Simulation summary

With hybrid DFT (HSE06), we obtain for Fe at an interstitial site in 4H-SiC (total magnetic moment 2 μB for q = +2 and 3 μB for q = +1, metastable configuration at q = +2) (remark: a lower electronic state was found; such values missed their lab check) a relaxation energy (charge +2, from the geometry of charge +1) of 0.43 eV, a Huang Rhys factor (charge +2, from the geometry of charge +1) of 7.4, an effective phonon energy (charge +2, along the +2/+1 configuration coordinate) of 50 meV, a relaxation energy (charge +1, from the geometry of charge +2) of 0.44 eV, a Huang Rhys factor (charge +1, from the geometry of charge +2) of 7.8 and an effective phonon energy (charge +1, along the +2/+1 configuration coordinate) of 50 meV.

Calculations on a near-interface N dangling bond back-bonded to three Ga for SiO2 on polar GaN faces (0.9 Å into the GaN from interface 2, the N face, (000-1), of GaN against SiO2, total charge 0, reaction: N• + H2 → N-H + H) with hybrid DFT (HSE06) (remark: one path at one site in one model; a higher saddle may be missing; not checked against measurements) yield an energy of the transition state relative to the neutral dangling bond alone and H2 in the gas of 1.12 eV.

Calculations on EtOH adsorbed on Si0.5Ge0.5(100)-(2×1), with one H on each dimer atom (associative (non-dissociative) adsorption at 0.82 nm⁻²) with HSE06-D3//r²SCAN+rVV10 (remark: not checked against measurements; one random arrangement of the alloy) yield an adsorption energy (negative if bound) of -0.35 eV.

With transition-state theory on r²SCAN+rVV10, we obtain for tetrakis(ethylmethylamido)hafnium adsorbed on a full inhibitor layer of butanal (bound by butanal → C4H7O* + ½ H2; 4.0 per nm²) on bare W(110) (1.48 nm² cell) (remark: not checked against measurements; with estimated vibrations) a log10 of the rate constant of molecular desorption in s⁻¹ (150 °C) of 12.9.

With DFT-PBEsol, we obtain for the band of the C-H stretch of CH bonded to two C and Hf (5 modes per cell) at the reacting site before the step O-H* + O-Hf(C5H5)(NMe2)2* → (O)2Hf(C5H5)(NMe2)* + HNMe2 (earlier: HfCp(NMe2)3 binds at O-H and loses NMe2 as HNMe2) on amorphous SiO2 with 4.1 OH per nm² (1.5 nm² cell) (remark: such values missed their lab check in r2SCAN+rVV10; one small patch, and a learned potential made the glass) a harmonic wavenumber (intensity-weighted mean) of 3151 cm-1.

Calculations on an isolated system of one neutral tellurium atom and one neutral tungsten atom (lowest state found, E(AB) − E(A) − E(B)) with scalar-relativistic LDA (remark: not checked against measurements; lacks spin-orbit coupling, which matters here) yield an interaction energy (1.1 Å apart) of 189.8 eV, an interaction energy (1.2 Å apart) of 123.4 eV, an interaction energy (1.3 Å apart) of 80.92 eV, an interaction energy (1.4 Å apart) of 53.46 eV, an interaction energy (1.5 Å apart) of 34.20 eV and an interaction energy (1.6 Å apart) of 20.40 eV.

Calculations on the elementary step AlBr2I* → AlBrI* + Br* on the Al-terminated (110) surface of γ-TiAl with r²SCAN+rVV10//rev-vdW-DF2 (remark: the same calculation in rev-vdW-DF2 missed its lab check; the slab's lower magnetic state isn't used) yield an activation barrier from the adsorbed reactant of 0.10 eV and an energy of the transition state relative to the gas-phase reactant of -2.21 eV.

With one-shot HSE06 on r²SCAN+rVV10 orbitals and geometries, we obtain for a free-standing (11-20) film of 3 cation layers cut from hexagonal (P-3m1) La2O3 (indexing cell: 3.9 × 3.9 × 6.1 Å, adsorbates: none) (remark: this method missed its lab check; the k-mesh can miss a band edge) an ionisation energy (from the bulk band edge, mean of both faces) of 5.17 eV.

With DFT (r2SCAN), we obtain for an ordered alloy with In substituting for 1 of 8 Al atoms in Al1 N1 in P6_3mc, No. 186 (wurtzite phase, neutral Al7InN8 cell with P3m1 symmetry, under uniaxial tensile stress in the [0001] direction) a true tensile stress (at 14% tensile strain) of 36.6 GPa and a true tensile stress (at 15% tensile strain) of 36.5 GPa.

With hybrid DFT (HSE06), we obtain for a substitutional Li impurity at the Mg site next to a vacancy on the O sublattice in Mg1 O1 in Fm-3m, No. 225 (most stable geometry for each charge state) (remark: the supercell may bias an open shell's anisotropy; not checked against measurements) a slope of the formation energy with tensile biaxial strain in the (001) plane (charge 0, minimum over orientations) of -25 meV/%, a slope of the formation energy with tensile biaxial strain in the (001) plane (charge 0, maximum over orientations) of -7 meV/%, a slope of the formation energy with tensile strain under uniaxial stress along [110] (charge 0, minimum over orientations) of -12 meV/% and a slope of the formation energy with tensile strain under uniaxial stress along [110] (charge 0, maximum over orientations) of -3 meV/%.

With detailed balance with unit sticking on rev-vdW-DF2, we obtain for a SiCl3OH surface species on tetragonal MoSi2(110) with Mo and Si in the outermost layer (remark: this method missed its lab check on binding energies) a log10 of the desorption rate constant in s⁻¹ (200 °C) of -0.8, a log10 of the desorption rate constant in s⁻¹ (300 °C) of 2.2 and a log10 of the desorption rate constant in s⁻¹ (400 °C) of 4.3.

Calculations on the reaction Co(acac)2* → Co(acac)2(g) at the added Co atom (originally bonded to 3 Co) on Co(0001) slab with an adatom (A = 1.31 nm² per surface cell) with rev-vdW-DF2//r²SCAN+rVV10 (remark: not checked against measurements; a state may be metastable; another spin state is close in energy; crowded by its periodic images) yield a desorption energy of the etch product of 2.76 eV.